Computed values

[DFT (PBEsol)] NdBiTe [P4/nmm] (remark: doubtful: the run may have ended in a false, metastable or unconverged electronic or spin state): density of electronic states g(E) within roughly 0.2 eV on either side of the Fermi level = 5.189 states/eV per atom, degree of spin polarisation around E_F = 95.19 %
[mBJ] double perovskite MgLa2GeO6, -3% biaxial strain in the (0001) plane (remark: doubtful): average electron effective mass = 1.90 m_0
[TASK] WMoO6, two-dimensional (2D) nanosheet, -0.8% biaxial strain in its plane: directionally averaged hole effective mass (harmonic mean) = 1.140 m_0
[EV93] Rb2Na3Br5 [C2/m], +1% uniaxial strain along [001]: computed energy gap = 4.81 eV
[DFT-LDA] Li6AsSb [P-6m2]: static ε_r = 12.2
[DFT (r2SCAN)] BaSrPt2Si2 [P-6m2]: density of electronic states g(E) within roughly 0.4 eV on either side of the Fermi level = 0.683 states/eV per atom
[HSE06+D3] C7H8S [P21], at 2 GPa: computed min. direct gap = 4.612 eV
[HISS] CaNbS3 [Pm-3m], on the lattice of SrNbS3: density of electronic states g(E) within roughly 0.2 eV on either side of the Fermi level = 0.226 states/eV per atom
[DFT (PBEsol)] BaCaZnS3 [Cmcm]: average electron effective mass = 0.43 m_0
[DFT (r2SCAN)] Li4FeN2 [Immm] (remark: doubtful: this method may have relaxed the cell to another structure than the given one): unit-cell edge length a = 3.402 Å, b-axis lattice constant = 5.102 Å, unit cell dimension c = 9.988 Å, density = 2.139 g/cm3, average nearest-neighbour interatomic distance = 1.924 Å
[MACE-MPA-0 (machine-learned potential)] Co4Cu5 [I4/mmm]: minimum optical phonon frequency ω_min at the Γ point (imaginary modes negative) = 128.8 1/cm
[DFT (r2SCAN)] Cu3AuSn6 [R-3m], -3% uniaxial strain along [0001]: volume per atom = 21.3 Å³/atom